When body-centered cubic gold is calculated with OFR2, the density of states within about 0.4 eV of the Fermi level is 0.275 states/eV per atom. We ran r2SCAN meta-GGA on In5 Ni1 Pd6 (space group #71) and found that its density of states within about 0.4 eV of the Fermi level is 0.495 states/eV per atom.